Compound & Symmetry & System & Functional & Remark & Result \\
\hline
beta-MoSi2 & P6222 & interstitial Ta, with the pure elements as reservoirs & HSE06 & an unsure finite-size correction; a lower state may be missing; the guest may have taken a host atom's site; a hybrid suits this metal reservoir poorly; not checked against measurements & defect formation energy at mid-gap 8.49 eV; most stable charge state with the Fermi level at midgap -1 e; defect formation energy of the +1 charge state for E$_{F}$ at the valence band edge 8.25 eV; defect formation energy of the -1 charge state for E$_{F}$ at the valence band edge 8.76 eV \\
2H-tungsten diselenide & - & Si$_\text{Se}$ center, atoms exchanged with reservoirs of the pure elements & rev-vdW-DF2 with HSE06 band edges & not checked against measurements & defect formation energy at mid-gap 2.73 eV; most stable charge state with the Fermi level at midgap -1 e \\
C-type yttrium oxide & - & Au$_\text{Y}$ center, 24d Wyckoff site, 6-fold oxygen coordination, average distance 2.28 Å, chemical potentials equal to those of the pure elements & r2SCAN with HSE06 band edges & not checked against measurements & defect formation energy at mid-gap 10.29 eV; most stable charge state with the Fermi level at midgap -2 e \\
ordered Hf$_{0.5}$Zr$_{0.5}$O$_{2}$ & P2$_{1}$ & Ce$_\text{Zr}$ center, ordered alloy, chemical potentials referenced to the elemental phases & rev-vdW-DF2 with HSE06 band edges & not checked against measurements & defect formation energy at mid-gap 0.75 eV; most stable charge state with the Fermi level at midgap 0.00 e \\
arsenic triselenide (As$_{2}$Se$_{3}$) & C2/m & W$_\text{As}$ center, 4i site, CN = 6 (Se), d$_{avg}$ = 2.68 Å, each μ equal to that of the pure element & HSE06 & a hybrid suits this metal reservoir poorly; not checked against measurements & defect formation energy at mid-gap -0.17 eV; most stable charge state with the Fermi level at midgap 1 e; defect formation energy of the +3 charge state for E$_{F}$ at the valence band edge -1.39 eV; defect formation energy of the +1 charge state for E$_{F}$ at the valence band edge -0.68 eV; defect formation energy of the -1 charge state for E$_{F}$ at the valence band edge 0.93 eV; defect formation energy of the -4 charge state for E$_{F}$ at the valence band edge 3.84 eV \\
zinc-blende InP & F-43m & B on In's site, with the pure elements as reservoirs & rev-vdW-DF2 with HSE06 band edges & not checked against measurements & defect formation energy at mid-gap 1.13 eV; most stable charge state with the Fermi level at midgap 0.00 e \\
silicon (Si) & - & C$_\text{Si}$ center, atoms exchanged with reservoirs of the pure elements & r2SCAN with HSE06 band edges & not checked against measurements & defect formation energy at mid-gap 1.59 eV; most stable charge state with the Fermi level at midgap 0.00 e \\
zinc blende Ge$_{0.5}$Si$_{0.5}$ & - & Zn$_\text{i}$ center, atoms exchanged with reservoirs of the pure elements & HSE06 & a lower state may be missing; not checked against measurements & defect formation energy at mid-gap 2.65 eV; most stable charge state with the Fermi level at midgap 0.00 e; defect formation energy of the +2 charge state for E$_{F}$ at the valence band edge 1.93 eV; defect formation energy of the +1 charge state for E$_{F}$ at the valence band edge 2.10 eV; defect formation energy of the 0 charge state for E$_{F}$ at the valence band edge 2.65 eV \\
wurtzite AlN & P63mc & Ru on Al's site, with the pure elements as reservoirs & HSE06 & a hybrid suits this metal reservoir poorly; not checked against measurements & defect formation energy at mid-gap 6.34 eV; most stable charge state with the Fermi level at midgap 0.00 e; defect formation energy of the +2 charge state for E$_{F}$ at the valence band edge 2.73 eV; defect formation energy of the +1 charge state for E$_{F}$ at the valence band edge 3.56 eV; defect formation energy of the 0 charge state for E$_{F}$ at the valence band edge 6.34 eV; defect formation energy of the -1 charge state for E$_{F}$ at the valence band edge 9.78 eV \\
diamond-cubic Ge & Fd-3m & Pd on Ge's site, with the pure elements as reservoirs & r2SCAN with HSE06 band edges & an unsure finite-size correction; not checked against measurements & defect formation energy at mid-gap 0.83 eV; most stable charge state with the Fermi level at midgap 0.00 e \\
anatase titanium dioxide & - & F$_\text{O}$ center, atoms exchanged with reservoirs of the pure elements & r2SCAN with HSE06 band edges & not checked against measurements & defect formation energy at mid-gap -2.07 eV; most stable charge state with the Fermi level at midgap 1 e \\
alpha-silicon nitride & - & O$_\text{i}$ center, atoms exchanged with reservoirs of the pure elements & r2SCAN with HSE06 band edges & a lower state may be missing; not checked against measurements & defect formation energy at mid-gap 0.77 eV; most stable charge state with the Fermi level at midgap -2 e \\
molybdenite (molybdenum disulfide) & P6$_{3}$/mmc & Ag$_\text{i}$ center, atoms exchanged with reservoirs of the pure elements & r2SCAN+rVV10 with HSE06 band edges & a lower state may be missing; not checked against measurements & defect formation energy at mid-gap 1.78 eV; most stable charge state with the Fermi level at midgap 1 e \\
beta-gallium oxide & C2/m & Sb$_\text{Ga}$ center, 4i site, CN = 6 (O), d$_{avg}$ = 2.00 Å, each μ equal to that of the pure element & rev-vdW-DF2 with HSE06 band edges & not checked against measurements & defect formation energy at mid-gap 1.26 eV; most stable charge state with the Fermi level at midgap 2 e \\
gallium nitride (GaN) & - & Ge$_\text{Ga}$ center, atoms exchanged with reservoirs of the pure elements & rev-vdW-DF2 with HSE06 band edges & not checked against measurements & defect formation energy at mid-gap 0.46 eV; most stable charge state with the Fermi level at midgap 1 e \\
2H-MoSe2 & P63/mmc & S on Se's site, with the pure elements as reservoirs & HSE06 & not checked against measurements & defect formation energy at mid-gap -0.28 eV; most stable charge state with the Fermi level at midgap 0.00 e; defect formation energy of the 0 charge state for E$_{F}$ at the valence band edge -0.28 eV \\
bixbyite indium oxide & Ia$\bar{3}$ & C$_\text{i}$ center, atoms exchanged with reservoirs of the pure elements & r2SCAN with HSE06 band edges & a lower state may be missing; an unsure finite-size correction; not checked against measurements & defect formation energy at mid-gap -0.42 eV; most stable charge state with the Fermi level at midgap 4 e \\
wurtzite cadmium selenide & P6$_{3}$mc & H$_\text{Se}$ center, atoms exchanged with reservoirs of the pure elements & r2SCAN+rVV10 with HSE06 band edges & not checked against measurements & defect formation energy at mid-gap 2.40 eV; most stable charge state with the Fermi level at midgap 1 e \\
zirconia (ZrO$_{2}$) & P4$_{2}$/nmc & H$_\text{O}$ center, atoms exchanged with reservoirs of the pure elements & r2SCAN with HSE06 band edges & not checked against measurements & defect formation energy at mid-gap 2.72 eV; most stable charge state with the Fermi level at midgap 3 e \\
c-boron nitride & - & Be$_\text{B}$ center, atoms exchanged with reservoirs of the pure elements & r2SCAN with HSE06 band edges & not checked against measurements & defect formation energy at mid-gap 0.49 eV; most stable charge state with the Fermi level at midgap -1 e \\
zinc blende boron arsenide & - & P$_\text{As}$ center, atoms exchanged with reservoirs of the pure elements & r2SCAN with HSE06 band edges & not checked against measurements & defect formation energy at mid-gap -0.67 eV; most stable charge state with the Fermi level at midgap 0.00 e \\
4H-SiC & P63mc & interstitial Cl, with the pure elements as reservoirs & r2SCAN with HSE06 band edges & a lower state may be missing; not checked against measurements & defect formation energy at mid-gap 8.24 eV; most stable charge state with the Fermi level at midgap 1 e \\
rutile GeO2 & P42/mnm & Zn on Ge's site, with the pure elements as reservoirs & HSE06 & not checked against measurements & defect formation energy at mid-gap 3.45 eV; most stable charge state with the Fermi level at midgap -2 e; defect formation energy of the -1 charge state for E$_{F}$ at the valence band edge 6.23 eV; defect formation energy of the -2 charge state for E$_{F}$ at the valence band edge 7.25 eV \\
rhombohedral antimony telluride & - & Sn$_\text{Te}$ center, 6c Wyckoff site, 3 Sb neighbors at an average of 3.00 Å, chemical potentials referenced to the elemental phases (Δμ$_{i}$ = 0) & r2SCAN+rVV10 with HSE06 band edges & an unsure finite-size correction; a lower state may be missing; not checked against measurements & defect formation energy at mid-gap 0.58 eV; most stable charge state with the Fermi level at midgap -2 e \\
HfO2 & P42/nmc & As on O's site, in the growth that favours it most, with chemical potentials relative to the elements of -0.22 eV for As and -4.59 eV for O & r2SCAN with HSE06 band edges & not checked against measurements & defect formation energy at mid-gap 4.03 eV \\
cadmium telluride (CdTe) & - & Fe$_\text{Cd}$ center, atoms exchanged with reservoirs of the pure elements & rev-vdW-DF2 with HSE06 band edges & not checked against measurements & defect formation energy at mid-gap 1.52 eV; most stable charge state with the Fermi level at midgap 0.00 e \\
YAl$_{3}$N$_{4}$ & Cm & Cl$_\text{N}$ center, chemically ordered alloy, 2a site, 4 Al neighbors, mean bond length 2.02 Å, elemental reservoirs & r2SCAN with HSE06 band edges & a lower state may be missing; not converged with the cell's size; not checked against measurements & defect formation energy at mid-gap -0.73 eV; most stable charge state with the Fermi level at midgap 2 e \\
Al$_{7}$BN$_{8}$ & Cm & Ta$_\text{Al}$ center, ordered alloy, Wyckoff position 4b coordinated by 4 N atoms at 1.90 Å on average, using elemental reservoirs & r2SCAN with HSE06 band edges & not checked against measurements & defect formation energy at mid-gap 1.83 eV; most stable charge state with the Fermi level at midgap 2 e \\
zinc-blende InSb & F-43m & interstitial Zn, with the pure elements as reservoirs & r2SCAN+rVV10 with HSE06 band edges & an unsure finite-size correction; a lower state may be missing; not checked against measurements & defect formation energy at mid-gap 1.23 eV; most stable charge state with the Fermi level at midgap 2 e \\
ordered Ga$_{0.125}$Al$_{0.875}$N & Cm & La$_\text{Ga}$ center, ordered alloy, chemical potentials referenced to the elemental phases & HSE06 & a hybrid suits this metal reservoir poorly; not checked against measurements & defect formation energy at mid-gap 1.55 eV; most stable charge state with the Fermi level at midgap 0.00 e; defect formation energy of the +1 charge state for E$_{F}$ at the valence band edge 0.93 eV; defect formation energy of the 0 charge state for E$_{F}$ at the valence band edge 1.55 eV \\
cuprite cuprous oxide & - & Co$_\text{i}$ center, atoms exchanged with reservoirs of the pure elements & rev-vdW-DF2 with HSE06 band edges & a lower state may be missing; not checked against measurements & defect formation energy at mid-gap 2.61 eV; most stable charge state with the Fermi level at midgap 1 e \\
zinc-blende AlAs & F-43m & C on Al's site, with the pure elements as reservoirs & r2SCAN with HSE06 band edges & not checked against measurements & defect formation energy at mid-gap 5.50 eV; most stable charge state with the Fermi level at midgap 1 e \\